cubic perovskite AgMgF₃ (No. 221)
functional: SevenNet-l3i5 (machine-learned potential)
bulk modulus B0: 77 GPa

Li₂MnGaO₄ (No. 5)
functional: PBE+U
average volume per atom: 9.4 Å3/atom

In₄SbBi₃ (No. 51), +6.75% shear strain between [100] and [001]
functional: PBE
mean NN distance: 3.090 Å
shortest Sb–neighbor distance in the first coordination shell: 3.052 Å
longest Sb–neighbour distance in the first coordination sphere: 3.058 Å

Hg₂Zn₂S₃Se (No. 156)
functional: PBEsol
ΔEf: -0.43 eV per atom